First-principles data

## Cd2Zn6S5Se3 (P3m1), neutral S-on-Se antisite (next to 4 Cd), 48-atom cell, from the pure elements
r2SCAN+rVV10 results
ΔEf: -0.42 eV

## BaF₆V₂ (P3̄1m, trigonal)
CHGNet 0.3.0 (machine-learned potential) results
remark: not the ground state
volume: 17.0 A^3/atom

## O₆Ti₂V (P4₂/mnm, tetragonal)
HSE03 results
theoretical energy gap between occupied and unoccupied states: 1.943 eV
largest on-site spin moment: 0.843 μ_B

## Al₂Hf₂Pt (P4/mbm, tetragonal), neutral Al vacancy defect, 40-site supercell
r2SCAN results
average outward relaxation of the first-neighbor shell around the defect: -0.113 Å
maximum host-atom displacement: 0.378 Å

## L12 AlNi₃, neutral Ni vacancy defect, 32-site supercell
r2SCAN results
density of states within about 0.4 eV of the Fermi energy: 0.691 states/eV per atom
spin polarization ratio near the Fermi energy: -46.56 %
net spin magnetic moment per cell: 6.477 μ_B
largest on-site spin moment: 0.418 μ_B

## La₂MgPd₂ (P4/mbm, tetragonal), neutral Pd vacancy defect, 30-site supercell
SCAN+rVV10 results
density of states within about 0.4 eV of the Fermi energy: 0.703 states/eV per atom

## Al₃Pt₅ (Pbam, orthorhombic), As-on-Al substitution (next to 2 Al and 10 Pt), site fraction 1/12
PBEsol results
density of states within about 0.4 eV of the Fermi energy: 0.333 states/eV per atom

## PoBiBr (P3m1), sheet, 3 layers
MS2 results
remark: doubtful: the k-mesh, or the interpolation on it, may be too coarse
work function φ: 3.72 eV

## Mn(0001) slab (R3̄m, rhombohedral), 9.9 Å thick
PBEsol results
surface energy σ: 3.04 J/m2

## Co₂Ni₂Pd(101̄1) slab (R3̄m, rhombohedral), 6.6 Å thick
r2SCAN results
density of states within about 0.2 eV of the Fermi energy: 1.049 states/eV per atom
spin polarization ratio near the Fermi energy: -72.12 %
largest on-site spin moment: 2.069 μ_B

## Rb2AgCoCl6 (P-3m1), (10-10) surface, 17.8 Å film
WC results
theoretical bandgap energy: 0.75 eV

## Ag₄Zr (C2/m, monoclinic)
PBEsol results
remark: doubtful: it relaxed to a cell whose proportions differ from the given one's by over 8%
density of states within about 0.4 eV of the Fermi energy: 0.430 states/eV per atom
G_Hill: 35.24 GPa
Young's modulus E in the Hill approximation: 96.37 GPa
Poisson's ratio (Hill): 0.367
polycrystalline longitudinal elastic wave velocity vl: 4.116 km/s
vt (polycrystal): 1.886 km/s